First-principles data

tetragonal Bi3ZnMn2Sr2 (I4mm)
functional: DFT (PBEsol)
net spin moment: 0.88 Bohr magnetons per atom

orthorhombic Fe2Os4La4O19 (I222)
functional: r2SCAN meta-GGA
net spin moment: 0.28 Bohr magnetons per atom